LAK on r2SCAN geometries gives MgZnO2 (Pmc21) with Nb on 12.5% of the Mg sites (2.6×10²¹ cm⁻³) (ordered alloy, periodic array of neutral dopants, at the undoped r2SCAN lattice, no spin-orbit coupling) (remark: the same calculation in HSE06 missed its lab check) a calculated doped-minus-undoped band gap difference using the host-like band edges of 0.054 eV.